Calculated properties

Compound; Space group; Case; Theory; Remark; Highest saddle-point energy relative to the substitutional solute [eV]
Zr; P63/mmc; Be migration by the interstitial mechanism; RPBE on r2SCAN geometries; the same calculation in r2SCAN missed its lab check; 1.28